First-principles data

ScNi4Ag in F-43m (on the lattice of NdNi4Ag) was studied in PET-OMat-S (machine-learned potential) (remark: without LO-TO splitting), where its top zone-centre optical mode equals 271 cm⁻¹. Within PBEsol, orthorhombic FrK₄Br₅ in Immm, no. 71 (+3.6% uniaxial strain along [010], other dimensions held) (remark: without LO-TO splitting) is found to have a top zone-centre optical mode of 138 cm⁻¹. Within SCAN+rVV10, GeP2 in Pa-3 (remark: doubtful: it includes the strain energy of another functional's geometry) is found to have an E_form of 0.1 eV/atom. trigonal Ca₂DyS₃ in P3̄m1, no. 164 was studied in PBEsol+SOC, where its net magnetization equals 0.7 Bohr magnetons per atom. monoclinic Cd₄Hg₂Se₄TeS in Cm, no. 8 was studied in Stillinger-Weber (force field), where its Voigt–Reuss–Hill shear modulus equals 25.77 GPa, its isotropic Young's modulus in the Voigt–Reuss–Hill (VRH) scheme equals 66.36 GPa, its highest zone-center phonon frequency of the computed cell equals 341.9 cm⁻¹, its mixing energy relative to Cd₂HgSe₂Te and Cd₂HgSe₂S in the Cm structure equals 5.469 meV atom⁻¹, its Poisson's ratio νH in the Hill approximation equals 0.288 and its longitudinal sound speed in the polycrystalline material equals 3.647 km s⁻¹. tetragonal MoAu₆Zn in P4/mmm, no. 123 was studied in MACE-MPA-0 (machine-learned potential), where its E_form equals 0.2 eV/atom. rhombohedral BSF in R3m, no. 160 was studied in r2SCAN+D3(BJ) (remark: without LO-TO splitting), where its top zone-centre optical mode equals 1216 cm⁻¹. TiWCoCu in Pmmm was studied in optB88-vdW, where its mean atomic volume equals 13 Å³ per atom. orthorhombic Al₄As₃Sb in Pmm2, no. 25 (at 1.5 GPa) was studied in PBEsol, where its lowest zone-center optical phonon frequency (negative if imaginary) equals 62.12 cm⁻¹, its mean κ_lat (T = 300 K) equals 35.11 W m-1 K-1 and its direction-averaged lattice contribution to the thermal conductivity at 300 K with every element isotopically pure equals 35.47 W m-1 K-1. tetragonal CaMgZn₂Cd in I4̄m2, no. 119 was studied in HSE06, where its lowest zone-center optical phonon frequency (negative if imaginary) equals 91.51 cm⁻¹. Within PBEsol, rhombohedral Ba₃Lu₄O₉ in R3, no. 146 (-2.4% biaxial strain in the (10-10) plane) (remark: doubtful: two programs disagree under PBEsol) is found to have a strain energy per atom of 12.87 meV atom⁻¹. Within PBEsol, monoclinic Cs₂CaCd₂Se₄ in C2/m, no. 12 (-3% biaxial strain in the (010) plane) (remark: without LO-TO splitting) is found to have a top zone-centre optical mode of 214 cm⁻¹.